{"compound": "amorphous InGaZnO4", "system": "In atom (bonded to 6 O; 2.71 Å from the defect) at interstitial H (charge -1; as H on metal; nearest metals Ga at 1.6 Å, Ga at 2.6 Å, In at 2.7 Å, Zn at 2.9 Å and Ga at 3.0 Å)", "method": "LAK on r²SCAN geometries", "remark": "such values missed their lab check, which had only other elements; a learned potential made the glass; usually not the lowest form at this charge", "quadrupole coupling C_Q of ¹¹⁵In [MHz]": 181}
{"compound": "CuAl2", "space_group": "I4/mcm", "system": "isolated 1.87 nm thick (101) slab, 30 atomic layers, both faces Al-terminated and cut 0.34 Å above the next Cu layer, 300 K, current along [010]", "method": "PBEsol on rescaled r²SCAN geometries", "remark": "not checked against measurements", "ballistic conductance per width (Fermi level shifted by -0.2 eV) [G₀/nm]": 14.7, "ballistic conductance per width (Fermi level shifted by -0.1 eV) [G₀/nm]": 15.5, "ballistic conductance per width (Fermi level shifted by +0.1 eV) [G₀/nm]": 14.0, "ballistic conductance per width (Fermi level shifted by +0.2 eV) [G₀/nm]": 15.2}
{"compound": "a-Si3N4 surface bearing 4.3 NH2 groups and 4.3 NH groups per nm²", "system": "TiI4 adsorbed, 1.16 nm² cell, gas at 10 Pa", "method": "transition-state theory on HSE06-D3(BJ)//r²SCAN+rVV10", "remark": "not checked against measurements; one patch of a glass that a learned potential made; the slab has a lower form", "log10 of the equilibrium fractional coverage by the intact molecule, ignoring reactions (250 °C)": 0.0}
{"compound": "gas-phase ion-pair formation e⁻ + TaF5(OMe2) → TaF4(OMe2)⁺ + F⁻ + e⁻", "method": "ωB97M-V//ωB97X-D3(BJ)", "remark": "not checked against measurements", "thermochemical threshold energy at 0 K [eV]": 9.24}
{"compound": "a free-standing (-111) film of 6 cation layers cut from monoclinic (P21/c) HfO2", "system": "2×1 cell, bare, doped with 1 Si for Hf per 87 Å² cell, dopants in the outermost cation layer", "method": "one-shot HSE06 on r²SCAN+rVV10 orbitals and geometries", "remark": "the same calculation in r2SCAN+rVV10 missed its lab check", "segregation energy from the film's middle (negative if favorable) [eV per Si]": -1.345}
{"compound": "cyclo[C(CH2CH3)CH2CH2CHCH] adsorbed on Ni(111)", "method": "rev-vdW-DF2", "net Bader charge on the adsorbate [e]": -0.22, "work function change on adsorption (one adsorbate per 0.85 nm²) [eV]": -1.21, "highest harmonic wavenumber of the adsorbate [cm-1]": 3013}
{"compound": "gaseous MoCp(allyl)", "system": "name: (allyl)(cyclopentadienyl)molybdenum", "method": "ωB97M-V//ωB97X-D3(BJ)", "remark": "not checked against measurements; a ground state's spin is unsure", "vertical ionization energy [eV]": 6.55, "adiabatic ionization energy [eV]": 6.04, "vertical electron affinity [eV]": 0.43, "adiabatic electron affinity [eV]": 0.68, "anion vertical detachment energy [eV]": 0.80}
{"compound": "TaN", "space_group": "P-6m2", "system": "WC-type structure, under a constant hydrostatic tension of 2 GPa, in shear on (0001) along [1-100], other stresses relaxed, stress and strain counted from the hydrostatic state", "method": "r2SCAN", "true shear stress (at 1.4% shear strain) [GPa]": 3.44, "true shear stress (at 3.5% shear strain) [GPa]": 8.54, "true shear stress (at 7% shear strain) [GPa]": 16.6, "true shear stress (at 10.5% shear strain) [GPa]": 23.6, "true shear stress (at 12.2% shear strain) [GPa]": 26.0, "true shear stress (at 14% shear strain) [GPa]": 27.7}
{"compound": "S substituting for Si at the coincidence interface of Si-terminated CoSi2(111) with bcc Ta(110)", "system": "most stable site, one solute atom per 1.22 nm², matched at 5:8 surface cells, rotated by 24.7°, Ta strained by 0.5% and -1.5%", "method": "r2SCAN", "remark": "an idealized interface, with no sites tried inside the Ta", "shortest S-Co distance from the solute [Å]": 2.10, "shortest S-Ta distance from the solute [Å]": 2.33, "shortest S-Si distance from the solute [Å]": 2.63, "Bader charge of the S solute [e]": -0.93, "Voronoi volume of the S solute [Å³]": 13.3}
{"compound": "polar Pca2₁ HfO2 containing Al on 6.25% of cation sites together with compensating O-site vacancies on 1.56% of O sites", "system": "(001) film at 0% biaxial strain, one quasi-random Hf30Al2O63 cell, uniform polarization reversal with oxygen crossing the cation planes, through Pbcm", "method": "PBEsol", "remark": "the same calculation in r2SCAN+rVV10 missed its lab check; real films switch at far lower fields", "intrinsic coercive field from the path's steepest slope (forward) [MV/cm]": 19.3, "intrinsic coercive field from the path's steepest slope (backward) [MV/cm]": 16.1}
{"compound": "H-terminated Si(111) (one H per surface Si) after addition of 0.9 HCl per nm²", "system": "recoil ejection of Cl from the surface, kick along the outward normal to the Cl atom, which has 1 Cl-Si bond to the surface and lies 0.15 Å below the highest atom, 1.15 nm² cell at 0 K, one trajectory after a recoil of 4.902 eV", "method": "r²SCAN molecular dynamics", "rise of the Cl (at 10.28 fs) [Å]": 0.51, "rise of the Cl (at 22.81 fs) [Å]": 1.04, "rise of the Cl (at 38.21 fs) [Å]": 1.56, "rise of the Cl (at 55.81 fs) [Å]": 2.02, "rise of the Cl (at 80.01 fs) [Å]": 2.53}
{"compound": "zinc–mercury neutral-atom pair in isolation", "system": "lowest electronic state found, relative to the separate atoms", "method": "scalar-relativistic LDA", "remark": "not checked against measurements", "interaction energy (0.35 Å apart) [eV]": 8340.5, "interaction energy (0.4 Å apart) [eV]": 5704.5, "interaction energy (0.45 Å apart) [eV]": 4030.2, "interaction energy (0.5 Å apart) [eV]": 2895.6, "interaction energy (0.6 Å apart) [eV]": 1522.6, "interaction energy (0.7 Å apart) [eV]": 846.4}
{"compound": "the reaction cyclo[C(CHCH2)CCHCHCH]* → cyclo[C(CHCH2)CCCHCH]* + H* on Ru(10-15)", "method": "optB88-vdW//rev-vdW-DF2", "remark": "the same calculation in rev-vdW-DF2 missed its lab check", "activation barrier from the adsorbed reactant [eV]": 0.73}
{"compound": "quartz (SiO2)", "space_group": "P3221", "system": "gallium replacing silicon neighboring the hydrogen interstitial, charge -1, spin 1/2, about C1 symmetry, nucleus: Si with 4 O at 1.57 to 1.63 Å, 3.23 Å from the atom with the most spin", "method": "HSE06", "remark": "this charge is never the stable one", "net spin on the atom (in its Voronoi cell) [electrons]": 0.006, "net s spin on the atom (in its PAW sphere) [electrons]": 0.002, "net p spin on the atom (in its PAW sphere) [electrons]": 0.003, "net d spin on the atom (in its PAW sphere) [electrons]": 0.002}
{"compound": "clean AlN(11-20)", "system": "neutral P atom on N's site, 1.07 nm² cell", "method": "rev-vdW-DF2//r²SCAN+rVV10", "remark": "r2SCAN+rVV10 missed its lab check", "segregation energy from the fifth atomic layer to the top atomic layer (negative if favourable) [eV]": -3.30, "segregation energy from the fifth atomic layer to the second atomic layer (negative if favourable) [eV]": -0.48, "segregation energy from the fifth atomic layer to the third atomic layer (negative if favourable) [eV]": -0.33, "segregation energy from the fifth atomic layer to the fourth atomic layer (negative if favourable) [eV]": -0.04}
{"compound": "gaseous InH2(tBu)", "system": "name: (tert-butyl)dihydridoindium", "method": "ωB97X-D3(BJ)", "Hirshfeld charge on the In atom [e]": 0.46, "Hirshfeld charge on each lone H on the central In [e]": -0.16, "Hirshfeld charge on the tert-butyl ligand [e]": -0.14}
{"compound": "the gas-phase ion-pair formation e⁻ + SbF2Br → SbFBr⁺ + F⁻ + e⁻", "method": "B2GP-PLYP-D3(BJ)//ωB97X-D3(BJ)", "remark": "not checked against measurements", "thermochemical threshold energy at 0 K [eV]": 9.65}
{"compound": "amorphous In-Ga-O with In:Ga = 1:1", "system": "O atom (bonded to 2 In and 1 Ga; 2.85 Å from the defect) at an O vacancy (charge 0; the missing O was bonded to 2 In and 1 Ga; nearest metals Ga at 1.7 Å, In at 1.9 Å, In at 2.0 Å, Ga at 3.7 Å and In at 3.7 Å)", "method": "r2SCAN", "remark": "such values missed their lab check; a learned potential made the glass; the structure isn't a minimum in HSE06", "quadrupole coupling C_Q of ¹⁷O [MHz]": 5.38, "field-gradient asymmetry η": 0.30}
{"compound": "bromine–indium neutral-atom pair in isolation", "system": "lowest electronic state found, relative to the separate atoms", "method": "scalar-relativistic MP2", "remark": "not checked against measurements", "interaction energy (0.45 Å apart) [eV]": 3475.6, "interaction energy (0.5 Å apart) [eV]": 2503.5, "interaction energy (0.6 Å apart) [eV]": 1411.9, "interaction energy (0.7 Å apart) [eV]": 852.0, "interaction energy (0.8 Å apart) [eV]": 522.1, "interaction energy (0.9 Å apart) [eV]": 318.4}
{"compound": "bare Ru(0001) versus AlN(0001), with NH2 on three in four of the top Al atoms and NH3 on the rest", "system": "initial uptake of tricarbonyl(trimethylenemethane)ruthenium after the inhibitor bis(dimethylamino)dimethylsilane (100 Pa; a layer with a one-molecule gap in each cell wherever it stays), precursor at 10 Pa", "method": "transition-state theory on rev-vdW-DF2//r²SCAN+rVV10 (no better than guessing on published processes)", "remark": "this method missed its lab check on sticking probabilities; first steps on ideal surfaces, not a film's selectivity; this approach missed its lab check on selectivity; uptake on AlN may be too low; uptake on Ru(0001) may be too high", "log10 of the uptake rate on Ru(0001) over that on AlN (150 °C)": 20.4, "log10 of the uptake rate on Ru(0001) over that on AlN (250 °C)": 17.3, "log10 of the uptake rate on Ru(0001) over that on AlN (350 °C)": 15.1}
{"compound": "clean Pt(111)", "system": "reaction Ru(tmm)(CO)3 → C7H5O3Ru* + H* (by C-H scission; Ru(tmm)(CO)3 = tricarbonyl(trimethylenemethane)ruthenium) at a full inhibitor layer of ethanol (bound by EtOH → C2H5O* + ½ H2; 4.2 per nm²), 1.67 nm² cell, gas at 10 Pa", "method": "transition-state theory on rev-vdW-DF2//r²SCAN+rVV10", "remark": "not checked against measurements; assumes that the H is carried off; the reference layer relaxed to a lower form; with estimated vibrations", "log10 of the net rate per site in s⁻¹, ignoring competing reactions (150 °C)": -20.4, "log10 of the net rate per site in s⁻¹, ignoring competing reactions (250 °C)": -16.9, "log10 of the net rate per site in s⁻¹, ignoring competing reactions (350 °C)": -14.4}
{"compound": "H interstitial in amorphous In-Ga-Zn-O (In:Ga:Zn = 1:2:1)", "system": "charge +1, as a hydroxyl whose O is bonded to Ga at 1.95 Å, Zn at 1.97 Å, with the next O 1.73 Å from H", "method": "r2SCAN", "remark": "a learned potential made the glass; this method's wavenumbers just missed their lab check", "harmonic O-H stretch wavenumber [cm-1]": 3160, "O-H bond length [Å]": 0.990, "Bader charge of H [e]": 0.61}
{"compound": "orthorhombic (oIII, Pca2_1) HfO2 with 6.25% of its oxygen sites left vacant without charge compensation", "system": "stress-free, Hf32O60 cell", "method": "r²SCAN+rVV10", "effective coordination number of Hf": 6.3, "mean bond length of Hf [Å]": 2.125, "effective coordination number of O": 3.4, "mean bond length of O [Å]": 2.125}
{"compound": "GeF4 adsorption complex on clean Cu(111)", "system": "coverage 1.14 per nm², intact", "method": "rev-vdW-DF2", "remark": "the same calculation in r2SCAN+rVV10 missed its lab check; at best metastable, as a reacted form is lower in r2SCAN+rVV10", "adsorption energy (negative if bound) [eV]": -0.88}
{"compound": "gaseous Ta((CH3)3CNH)(N(CH3)2)3(CH3O)", "method": "ωB97X-D3(BJ)", "dipole moment [D]": 1.29}
{"compound": "β-Ga2O3", "space_group": "C2/m", "system": "vacancy of O next to interstitial H, charge +1, on the O site with 3 Ga at 1.84 to 1.94 Å", "method": "r2SCAN", "remark": "such values missed their lab check; the H fills the vacancy", "initial-state O 1s binding-energy shift from the perfect crystal (mean over 2 atoms 3.0 Å from the defect's centre, the higher in value of 2 sorts there) [eV]": 0.43, "initial-state O 1s binding-energy shift from the perfect crystal (one atom 3.1 Å from the defect's centre) [eV]": 0.26, "initial-state O 1s binding-energy shift from the perfect crystal (one atom 4.1 Å from the defect's centre) [eV]": 0.52}
{"compound": "PH3 on aminated m-HfO2(001) with 3.8 nm⁻² of bridging NH2 and 3.8 nm⁻² of bridging OH", "system": "coverage 0.95 per nm², intact", "method": "rev-vdW-DF2//r²SCAN+rVV10", "remark": "not checked against measurements; the surface is metastable, as it has a lower form", "adsorption energy (negative if bound) [eV]": -0.41}
{"compound": "TiSi2", "space_group": "Fddd", "system": "stoichiometric crystal, with a the shortest axis and c the longest", "method": "r²SCAN + transition-state theory with r²SCAN vibrations", "remark": "this method missed its lab check on diffusion in compounds; leaves out a mechanism that could be faster; a lower path may exist", "Arrhenius activation energy at 300 °C of the net-transport (not tracer) diffusivity of whole formula units (along c) [eV]": 4.84, "log10 of the net-transport (not tracer) diffusivity of whole formula units in cm²/s at 100 °C (along c)": -63.8, "log10 of the net-transport (not tracer) diffusivity of whole formula units in cm²/s at 300 °C (along c)": -41.0, "log10 of the net-transport (not tracer) diffusivity of whole formula units in cm²/s at 400 °C (along c)": -34.7, "prefactor of the net-transport (not tracer) diffusivity of whole formula units (along c) [cm²/s]": 30, "activation volume of the net-transport (not tracer) diffusivity of whole formula units (along c) [atomic volumes]": 0.71}
{"compound": "amorphous mixed oxide of indium, gallium and zinc in the atomic proportions 4:2:3", "system": "Zn atom (bonded to 4 O; to 5 O without the defect; 2.25 Å from the defect) at an O vacancy holding one H (charge +1; as H on metal; the missing O was bonded to 2 In and 2 Zn; nearest metals In at 2.0 Å, Zn at 2.2 Å, In at 2.3 Å, Zn at 2.6 Å and In at 3.4 Å)", "method": "HSE06 on r²SCAN geometries", "remark": "such values missed their lab check; a learned potential made the glass; the sign means little, as η is near 1", "quadrupole coupling C_Q of ⁶⁷Zn [MHz]": -12.5}
{"compound": "tetragonal (P42/nmc) ZrO2 with Al on 6.25% of the cation sites, Ga on 6.25% of the cation sites and compensating vacancies on 3.12% of the O sites", "system": "stress-free, one quasi-random Zr28Al2Ga2O62 cell", "method": "HSE06", "remark": "the same calculation in r2SCAN+rVV10 missed its lab check; the tetragonal cell is distorted, and is tetragonal only on average", "mean static permittivity (at fixed strain)": 29.1, "lowest principal static permittivity (at fixed strain)": 20.4, "middle principal static permittivity (at fixed strain)": 32.0, "highest principal static permittivity (at fixed strain)": 34.9}
{"compound": "splitting of a free ReBr5 molecule into neutral ReBr4 and Br fragments", "method": "PBE0-D3(BJ)//ωB97X-D3(BJ)", "remark": "not checked against measurements", "bond dissociation energy at 0 K [eV]": 2.12}
{"compound": "Sc4BCl6", "space_group": "Pbam", "system": "r2SCAN structure, axes c < a < b", "method": "PBEsol + Boltzmann transport with a constant mean free path", "remark": "the same calculation in r2SCAN missed its lab check; so anisotropic that a polycrystal's value can lie far from the mean", "ordinary weak-field Hall coefficient at 295 K (negative if electron-like) (field along a) [×10⁻¹⁰ m³/C]": -14.4, "ordinary weak-field Hall coefficient at 295 K (negative if electron-like) (field along b) [×10⁻¹⁰ m³/C]": -14.9, "ordinary weak-field Hall coefficient at 295 K (negative if electron-like) (field along c) [×10⁻¹⁰ m³/C]": -63.8, "ordinary weak-field Hall coefficient at 295 K (negative if electron-like) (averaged over directions) [×10⁻¹⁰ m³/C]": -31.0}